Computed values

ruthenium incorporated on the silicon sublattice at the [1-10]-axis (112) symmetric tilt grain boundary of C11b-phase MoSi2, with 1.22 solute atoms per square nanometre by r2SCAN + Landauer transport (remark: this method missed its lab check on pure metals' clean boundaries; may not be converged; sensitive to the cell, as the crystal has few channels) -> solute-induced increase in specific grain boundary resistance 29.6 fΩ m², AR 44.5 fΩ m², mean electron reflectivity 85.2 %, Landauer conductance per unit cross-sectional area 0.01917 ×10¹⁵ S/m²
a shorted capacitor of polar (Pca21) Hf0.5Zr0.5O2 (001) between Mo(110) electrodes, 8 cation planes thick, ordered alloy, bcc Mo strained to fit the film, abrupt single-domain model, polarization counted from cubic fluorite, with Ta in place of all the outermost cations and 1/2 O added for each outermost cation at its top interface, polarized toward the top interface by RPBE on r2SCAN+rVV10 geometries (remark: not checked against measurements) -> n-type Schottky barrier shift at the top interface with respect to the stoichiometric case -0.18 eV
an antiparallel bilayer of SnS2 in AbC AcB stacking, sites lettered from the bottom, anions in capitals, doped by two symmetric gates, carriers at 300 K, atoms held fixed, steps are vacuum above minus below, each extrapolated to the plane midway between the outermost atoms by LDA (remark: the same calculation in r2SCAN+rVV10 missed its lab check) -> electrostatic potential jump at a sheet hole density of 3×10¹³ cm⁻² 11.9 mV, electrostatic potential jump at a sheet hole density of 1×10¹³ cm⁻² 18.7 mV, electrostatic potential jump at a sheet hole density of 0.3×10¹³ cm⁻² 23.4 mV, potential step at zero carrier density 26.4 mV, potential step ΔV at 0.3×10¹³ cm⁻² electron doping 19.6 mV, potential step ΔV at 1×10¹³ cm⁻² electron doping 6.2 mV
Si2H6 on clean Si0.5Ge0.5(100)-p(2×2) with buckled dimers, coverage 0.82 per nm², reacted: split into SiH3 (on Si) and SiH3 (on Ge), 1 Si-Si bond opened by r2SCAN+rVV10 (remark: this method missed its lab check; one random arrangement of the alloy; other products may be lower) -> reactive adsorption energy relative to the gas-phase molecule (negative = exothermic) -2.20 eV
tantalum disilicide (TaSi2) (P6222, no. 180), Si randomly substituted for Ta, 10% of Ta sites, equivalent to 3.2 per 100 total lattice sites by r2SCAN on PBEsol geometries (remark: many defects may have changed form on relaxing) -> rough proportion of the projected density of states (PDOS) at the Fermi energy due to tantalum 78 %, rough proportion of the projected density of states (PDOS) at the Fermi energy due to silicon 22 %
the reaction RuHCl(CO)3* + H* → RuCl(CO)3* + H2* on Ru(0001) by rev-vdW-DF2 (remark: this method missed its lab check; a ligand is bound by another atom than usual; only an estimate, as no saddle converged) -> activation energy relative to the separately adsorbed reactants 0.92 eV
β-silicon nitride (P63/m, no. 176), complex of Hf on the Si site and B on the Si site, defect charge -1, near-Cs geometry, strictly C1 by RPBE at r2SCAN's lattice -> shortest B–N bond length at the defect 1.523 angstrom
gas-phase reaction FeF3 → FeF2 + F by a collision-limit estimate on PBE0-D3(BJ) (remark: not checked against measurements) -> upper limit of log10 k∞ (k∞ in s⁻¹) at 200 °C -20.7, upper limit of log10 k∞ (k∞ in s⁻¹) at 300 °C -14.3, upper limit of log10 k∞ (k∞ in s⁻¹) at 400 °C -9.8